Simulation summary

Crystal, Symmetry, Functional, Refractive index in PBEsol, Birefringence in PBEsol
KCdAu3(CN)6, P312, "PBEsol, on the structure from r²SCAN, of the electrons alone", 1.886, 0.059